First-principles data

crystal, symmetry, method, lowest optical phonon at the zone centre (negative if imaginary) [cm⁻¹]
ZrSi2Nb2N5, R3m, PET-OMAD-S (machine-learned potential), 16.89